We ran optB88-vdW//rev-vdW-DF2 on the surface step Mo(CH2CHCH2)4* + O* → Mo(CH2CHCH2)3* + CH2CH(CH2)O* on the (110) face of molybdenum (remark: this method puts whole depositions too far uphill) and found that its reaction energy at infinite separation of the adsorbed species is -2.18 eV.

We ran optB88-vdW//rev-vdW-DF2 on the reaction cyclo[CH(SiI3)CHCHCHCH]* → (Cp)* + SiI3* on Ni/Si-terminated NiSi(111) (remark: not checked against measurements) and found that its reaction energy at infinite separation of the adsorbed species is -1.06 eV.